* 4H-CSi (space group P63mc), Si-site Ga adjacent to a Si-on-C antisite defect, 4H polytype, charge 0, spin 1/2, on the hexagonal site of Si and the quasi-cubic site of C, about Cs symmetry, nucleus: C with 3 Si at 1.86 to 1.87 Å and 1 Ga at 1.96 Å, 3.21 Å from the atom with the most spin, mean of 2 alike: HSE principal ¹³C hyperfine coupling constant of smallest magnitude 4.14 MHz, A(¹³C) principal value (second largest in magnitude) 4.25 MHz, A(¹³C) principal value (largest in magnitude) 27.3 MHz, core polarisation term of the ¹³C isotropic HFCC -8.32 MHz
* cubic diamond (C), substitutional Mg dopant adjacent to a substitutional O dopant, charge +1, spin 3/2, about Cs symmetry, nucleus: C with 4 C at 1.52 to 1.55 Å, 4.74 Å from the atom with the most spin, mean of 4 alike: HSE (remark: the ground state is unsure) principal ¹³C hyperfine coupling constant of smallest magnitude 6.46 MHz, A(¹³C) principal value (second largest in magnitude) 6.58 MHz, A(¹³C) principal value (largest in magnitude) 11.8 MHz, core polarisation term of the ¹³C isotropic HFCC -1.60 MHz